Simulation summary

## zinc in No. 194, cleavage along the (10-10) plane, fracture between adjacent planes of atoms initially 1.51 Å apart
r²SCAN results
remark: not checked against measurements
ideal work of separation W_sep to create two unrelaxed surfaces: 2.03 J m⁻²
critical cleavage stress σc for rigid separation: 15.8 GPa
opening displacement at peak traction: 0.53 Å
ideal work of separation per severed bond (no relaxation): 0.27 eV

## alpha-quartz silica, (F_O + C_Si) complex, charge 0, spin 1/2, about C1 symmetry, nucleus: O with 1 C at 1.37 Å and 1 Si at 1.64 Å, 1.37 Å from the atom with the most spin
r2SCAN on HSE06 geometries results
quadrupolar coupling constant χ of oxygen-17: -9.12 MHz
Voronoi atomic spin population ρ: 0.088 electrons

## InGaZnO4 in the amorphous phase, In atom (neighbours O at 2.06, 2.09, 2.11 and 2.17 Å; nearest metal Zn at 2.98 Å; 2.07 Å from the defect) at an O vacancy (charge +1; the missing O was bonded to 3 In and 1 Ga; nearest metals In at 2.1 Å, In at 2.2 Å, In at 2.3 Å, Ga at 2.3 Å and Ga at 3.3 Å)
HSE06 on r2SCAN geometries results
remark: not checked against measurements; a learned potential made the glass; it may ionize in a larger cell; this method's Ga and In couplings were 30 to 70% too small in two measured radicals; the isotropic part lacks core polarization; this form is never the stable one in HSE06
isotropic part of the ¹¹⁵In hyperfine tensor: 896 MHz
¹¹⁵In A-tensor principal value (smallest by absolute value): 859 MHz
intermediate-magnitude principal value of the ¹¹⁵In hyperfine tensor: 862 MHz
¹¹⁵In hyperfine coupling tensor principal component (largest in magnitude): 965 MHz

## a-InGaO (In:Ga = 3:1), O atom (bonded to 3 In and 1 Ga; 3.33 Å from the defect) at an O vacancy holding one H (charge +1; as H on metal; the missing O was bonded to 3 In and 1 Ga; nearest metals In at 2.0 Å, In at 2.2 Å, In at 2.3 Å, Ga at 2.9 Å and In at 3.7 Å)
HSE06 on r2SCAN geometries results
remark: such values missed their lab check; a learned potential made the glass; the sign means little, as η is near 1
C_Q (e²qQ/h) of ¹⁷O: 1.73 MHz

## clean Pt(111), inhibitor layer of butanethiol (bound by BuSH → C4H9S* + ½ H2), 1.67 nm² supercell
rev-vdW-DF2//r2SCAN+rVV10 results
remark: r2SCAN+rVV10 missed its lab check on layers' densities and losses
reaction energy per added molecule from 0 to 0.6 per nm²: -1.86 eV
reaction energy per added molecule from 0.6 to 1.2 per nm²: -1.90 eV
reaction energy per added molecule from 1.2 to 1.8 per nm²: -1.80 eV
reaction energy per added molecule from 1.8 to 2.4 per nm²: -1.77 eV
reaction energy per added molecule from 2.4 to 3.6 per nm²: -1.44 eV
reaction energy per added molecule from 3.6 to 4.2 per nm²: -1.54 eV

## the reaction SiH3N(CH3)2* → N(CH3)2* + SiH3* on Si-terminated tetragonal MoSi2(112) precovered with 12.1 O per nm², 1.24 nm² cell
rev-vdW-DF2 results
remark: this method missed its lab check on clean surfaces' barriers; the surface itself rearranges; the layer has a lower arrangement that the search missed; may include a further rebuilding of the surface
activation energy (Ea) relative to the adsorbed reactant state: 1.34 eV

## zinc blende gallium arsenide, P_Ga, neutral charge state
r²SCAN results
P displacement from the ideal lattice site: 0.00 Å

## Ni ad-cluster of 3 atoms on Ti(0001), lowest-energy structure found, unreacted with the surface
r2SCAN+rVV10 results
remark: this method missed its lab check; the slab's magnetism may be an artefact
per-atom dissociation energy of the supported cluster into isolated adatoms: 0.27 eV
E_(N−1) + E1 − EN (adsorbed clusters and isolated adatom): 0.45 eV
formation energy per atom with respect to bulk metal: 0.09 eV
Eb/n relative to isolated gas-phase atoms (positive = bound): 4.75 eV

## beta-LiPb
PBEsol results
remark: not checked against measurements; the lattice has imaginary phonons at 295 K in one or more functionals
ballistic conductance per unit area across the (001) plane: 0.792 ×10¹⁵ S/m²
ballistic conductance per unit area across the (110) plane: 0.910 ×10¹⁵ S/m²
ballistic conductance per unit area across the (111) plane: 0.995 ×10¹⁵ S/m²
⟨G/A⟩ in the ballistic limit, averaged over all plane normals: 0.902 ×10¹⁵ S/m²

## the aqueous equilibrium [HfCl3(H2O)5]⁺ + Cl⁻ ⇌ [HfCl4(H2O)2] + 3 H2O
r2SCAN-D4/SMD//B3LYP-D4 with no outer waters results
remark: the same calculation in ωB97M-V/SMD missed its lab check; the method's mean absolute error on like measurements is 8.8 log units
log stability constant (log₁₀ K) at 25 °C: 12.7

## wurtzite aluminum nitride in No. 186, Mo_i, defect charge q = 0, orientation-averaged
r2SCAN + T-matrix and Boltzmann transport results
remark: this method missed its lab check
300 K lattice thermal conductivity at a defect density of 1E17 cm-3: 343 W m⁻¹ K⁻¹
lattice thermal conductivity (LTC) with 1 × 10^18 defects/cm^3 at T = 300 K: 334 W m⁻¹ K⁻¹
lattice thermal conductivity κl (300 K, 1e19 defects/cm³): 271 W m⁻¹ K⁻¹
phonon thermal conductivity at 300 K and a defect density of 1 × 10²⁰ cm⁻³: 122 W m⁻¹ K⁻¹
κph (T = 300 K, n_def = 1 × 10²¹ cm⁻³): 36.0 W m⁻¹ K⁻¹

## a-InZnO (In:Zn = 1:3), H atom (neighbours In at 1.73 Å (which has 5 O), Zn at 1.73 Å (3 O); nearest O at 2.23 and 2.53 Å) at an O vacancy holding one H (charge -1; as H on metal; the missing O was bonded to 3 In and 1 Zn; nearest metals In at 1.7 Å, Zn at 2.0 Å, Zn at 2.2 Å, Zn at 2.7 Å and Zn at 3.0 Å)
r²SCAN results
remark: such values missed their lab check, which had only other elements; a learned potential made the glass; it may ionize in a larger cell; metals trap two of the electrons, and in HSE06 such forms are almost never as stable as charge +1
²H NMR quadrupolar coupling parameter C_Q: 0.082 MHz
asymmetry ηQ of the quadrupole coupling tensor: 0.19

## polar orthorhombic (Pca21) ZrO2 with Y on 6.25% of the cation sites and compensating vacancies on 1.56% of the O sites, film orientation (001), biaxial strain +1%, one Zr30Y2O63 SQS, switching path: uniform, polar ↔ spacer layer swap
LDA results
remark: not checked against measurements
polarization reversal barrier: 29.3 meV per formula unit
energy difference between the reversed and initial states at fixed dopant positions: 14.6 meV per formula unit
Ps = ΔP/2 along the c axis: 47.7 μC/cm²

## H interstitial in 2:1:3 (In:Ga:Zn) amorphous In-Ga-Zn oxide, 162-atom supercell, sample 2
HISS + transition-state theory with r2SCAN prefactors results
remark: a learned potential made the glass; the activation energy is too high, to judge by measurements
activation energy for defect diffusion (charge +1, 100–400 °C): 1.14 eV
common logarithm of the pre-exponential diffusion constant D₀ in cm² s⁻¹, charge state +1, 100 to 400 °C: -1.0

## extra La atom in OSG (SiCOH) with a CH3:Si ratio of 1:3, q = +2 e, Fermi level in mid-gap, arithmetic mean over the global-minimum sites of the cells
DD-PBE0 on r2SCAN geometries results
remark: not checked against measurements; the glass is a bond-switching model
solution energy relative to a free La atom: -4.72 eV

## a-In–Ga–Zn–O with cation ratio In:Ga:Zn = 1:1:4, In atom (bonded to 5 O; 2.87 Å from the defect) at interstitial H (charge -1; as H on metal; nearest metals Zn at 1.6 Å, Zn at 1.8 Å, In at 2.9 Å, Zn at 3.0 Å and In at 3.3 Å)
LAK on r2SCAN geometries results
remark: such values missed their lab check, which had only other elements; a learned potential made the glass; usually not the lowest form at this charge
¹¹⁵In NMR quadrupolar coupling parameter C_Q: 269 MHz

## bare Mo(110), surface Mo atom (bonded to 10 Mo, and to Cl of the adsorbate; level with the adsorbate-free surface's top heavy atom; one of 3 alike) beside adsorbed atomic Cl, coverage 0.89 per nm²
RPBE ΔSCF on r2SCAN+rVV10 geometries results
Mo 3d5/2 binding energy (referenced to the Fermi level, calibrated to one measured line): 227.72 eV
Mo 3d5/2 BE shift from the substrate signal: -0.17 eV

## electron-induced dipolar dissociation of gaseous CrOF2 into O⁻ and CrF2⁺
B2GP-PLYP-D3(BJ)//ωB97X-D3(BJ) results
remark: not checked against measurements; spin-contaminated
thermodynamic threshold energy at 0 K: 13.07 eV

## 3C-silicon carbide in No. 216, Sc_C, charge state +1, off-site Sc (interstitial–vacancy-like), free-carrier scattering neglected, defect concentration 1×10²⁰ cm⁻³
HSE06 (partly with r2SCAN force constants) + T-matrix and Boltzmann transport results
remark: the same calculation in r2SCAN missed its lab check on dopants that give free carriers; the defect's scattering is probably a little low; may not be converged in the phonon mesh; from a small supercell, whose images affect the defect strongly
phonon thermal conductivity at 200 K: 289 W m⁻¹ K⁻¹
phonon thermal conductivity at 400 K: 157 W m⁻¹ K⁻¹
phonon thermal conductivity at 600 K: 114 W m⁻¹ K⁻¹

## atomic H adsorbed on Ru(0001) precovered with 2.5 chd per nm², 1.59 nm² cell, chd: 1,3-cyclohexadiene
RPBE//rev-vdW-DF2 results
remark: the same calculation in rev-vdW-DF2 missed its lab check on clean surfaces
ΔE_form, H2(g) reference: -0.32 eV

## bare RuAl(110) surface, surface Ru atom (bonded to 6 Al and 4 Ru, and to Si of the adsorbate; 0.1 Å above the adsorbate-free surface's top heavy atom) beside intact adsorbed SiH3, adsorption density 1.00 nm⁻²
r2SCAN+rVV10 results
remark: partly dissociated, with a bond stretched by over 18%; at best metastable, as a reacted form is lower
smallest bond length d(Ru–Al): 2.53 Å
longest Ru-Al bond distance: 2.66 Å
shortest Ru–Ru bond length: 2.88 Å
length of the longest ruthenium–ruthenium bond: 3.18 Å
interatomic distance of the Ru-Si bond (substrate to adsorbate): 2.58 Å

## aqueous cleavage of the Si-O bond of Si(OH)2-O in the ring Si(OH)2O(Si(OH)2O)3 (a cluster model of SiO2) by water (helped by H3PO4), with 3 extra explicit water molecules and 1 M etchant, via an associative route
ωB97M-V/C-PCM//B3LYP-D4 results
remark: this method missed its lab check
complexation free energy at 25 °C (reactant complex minus separated reactants): -17.3 kJ mol⁻¹
G_rel of the 1st TS (forming Si–O bond, 25 °C, zero at separated reactants): 61.4 kJ mol⁻¹
G(adduct intermediate) − G(separated reactants) at 25 °C: 31.4 kJ mol⁻¹
ΔG_TS2 (Si-O breaking + 3 H transfers, T = 25 °C, relative to the free reactants): 63.5 kJ mol⁻¹
G(product complex) − G(separated reactants) at 25 °C: 32.3 kJ mol⁻¹

## displacement of one H2O from [Zn(H2O)6]²⁺(aq) by H2PO4⁻(aq) to form [Zn(H2PO4)(H2O)5]⁺(aq), ligand, in any protonation state: phosphate
ωB97M-V/SMD//B3LYP-D4 with 12 explicit outer waters plus a DLPNO-CCSD(T) correction found without them results
remark: the same calculation in ωB97M-V/SMD missed its lab check; the method's mean absolute error on like measurements is 2.3 log units
log stability constant (log₁₀ K) at 25 °C: 0.9

## monoclinic hafnium oxide in No. 14, Ta_i, charge -1, atom: Ta with 6 O at 2.09 to 2.34 Å and 4 Hf at 2.61 to 2.85 Å, part of the defect
r2SCAN ΔSCF results
remark: such values missed their lab check, which had only other elements; the frozen core may make Ta's shifts 10 to 20% too large
Ta 4f XPS chemical shift vs. Ta on the Hf site (q = +1): -5.80 eV
initial-state term of ΔEB(Ta 4f) (reference: Ta on the Hf site, defect charge +1): -4.83 eV
Ta 4f XPS shift due to final-state effects (referenced to tantalum substituting for hafnium in the +1 charge state): -0.97 eV

## B4 zinc oxide, N_i, charge +2, spin 1/2, about Cs symmetry, nucleus: Zn with 3 O at 1.92 to 1.93 Å, 2.92 Å from the atom with the most spin, mean of 2 alike
HSE06 results
remark: this charge is never the stable one
eQV_zz/h (⁶⁷Zn): 42.4 MHz
asymmetry of the EFG tensor: 0.12
Voronoi atomic spin population ρ: 0.005 electrons
atomic s spin population ρs (PAW sphere): 0.001 electrons
p-orbital spin population in the atom's PAW sphere: 0.002 electrons
d contribution to the site's PAW-sphere spin magnetisation: 0.001 electrons

## *CH3C(N)(O)N → *CH3C(O)N + *N over Cu(111)
harmonic transition-state theory on optB88-vdW//rev-vdW-DF2 results
remark: the same calculation in rev-vdW-DF2 missed its lab check on barriers
lg(k_fwd/s⁻¹) at 200 °C: 11.6
lg(k_fwd/s⁻¹) at 300 °C: 11.9
lg(k_fwd/s⁻¹) at 400 °C: 12.1
log10 kb (s⁻¹ per site, unit coverages) at 300 °C: 0.2

## silicon adlayer on silicon-terminated CoSi2(111), surface cell area 1.12 nm²
rev-vdW-DF2 results
remark: not checked against measurements; at best metastable in rev-vdW-DF2; lies above a mixture of thinner and denser layers in rev-vdW-DF2
ΔEf per adsorbate at 17.0 nm^-2 vs. SiH4(g) and H2(g), mean: -0.19 eV
ΔEf per adsorbate at 18.8 nm^-2 vs. SiH4(g) and H2(g), mean: 0.04 eV

## adsorbed CH2C on Al-terminated θ-CuAl2(001)
rev-vdW-DF2 results
remark: this method missed its lab check
ΔE_form (ref. CH4(g) and H2(g)): 2.31 eV

## near-interface Si dangling bond (three Si–C back bonds) in SiO2/4H-SiC(1-100) after H addition, d = 0.4 Å into 4H-SiC from interface 2
HSE06 results
remark: one site in one model; a lower structure may be missing; this method missed its lab check
binding energy (positive if bound) relative to interstitial H 2.9 Å into the 4H-SiC (Fermi level at mid-gap of 4H-SiC): 2.65 eV
binding energy (positive if bound) relative to interstitial H 2.9 Å into the 4H-SiC (Fermi level at the CBM of 4H-SiC): 2.31 eV

## gas-phase reaction Pd(PF3)4 → Pd(PF3)3 + PF3
a collision-limit estimate on ωB97M-V//PBE0-D3(BJ) results
remark: not checked against measurements; at the collision or kT/h limit
upper-bound log10 k(p→∞) at 300 °C, with k in s⁻¹: 13.1

## Si adlayer on the Co(0001) surface, surface cell area 0.85 nm²
rev-vdW-DF2 results
remark: at best metastable in rev-vdW-DF2
work function Φ at 16.5 nm⁻²: 4.86 eV
Bader net charge per adsorbed species (mean) at 16.5/nm²: 0.13 e

## aqueous Si-O scission with OH⁻ as the etching species (SiF3-OSi(OH)F2 cluster for SiO2), with 3 extra explicit water molecules and 1 M etchant, via an associative route other than the lowest route identified
LC-ωPBE-D3(BJ)/SMD//B3LYP-D4 results
remark: this method missed its lab check; rough, as a constrained structure stands in for a saddle
largest free energy barrier at 25 °C measured from the reactants or any preceding minimum: 68.1 kJ mol⁻¹